Computed values

Compound	Symmetry	System	Method	Remark	VBM depth below vacuum [eV]
anhydrite (CaSO4)	Cmcm	(100) surface, 3.5 Å film	PBE0@PBE	-	8.85
rutile GeO2	P42/mnm	(101) surface, 7.3 Å film	HSE06@PBE	-	8.62
(112̄0)-oriented ordered CdS₀.₅Se₀.₅ surface	P3m1	4.3 Å slab	GGA-PBEsol	-	6.03
(110)-oriented chalcopyrite AgGaSe₂ surface	I4̄2d	8.6 Å slab	HSE06@PBE	-	6.40
Bi2Sb2Se3Te3	Cm	(010) surface, 6.3 Å film	GGA-PBE	-	4.90
ordered W₀.₅Mo₀.₅Se₁.₅Te₀.₅	Pmn2₁	two-dimensional (2D) nanosheet, 1L nanosheet	rev-vdW-DF2	doubtful	5.49
(010)-oriented ordered GeS₀.₂Te₀.₈ surface	Cm	8.1 Å slab	r²SCAN	-	4.72
BaCeO2F2	R3m	(11-20) surface, 4.1 Å film	r²SCAN	-	5.37
(100)-oriented LaTi₂TaO₈ surface	I4̄m2	10.6 Å slab	r²SCAN	-	6.99
LiOH	-	sheet	HSE06@PBE	-	6.58
PbSnO₂	P4mm	two-dimensional (2D) nanosheet, 3-layer-thick film	HSE06@PBE	doubtful	6.01
CdZnSSe	R3m	(11-20) surface, 8.1 Å film	GGA-PBEsol	-	5.87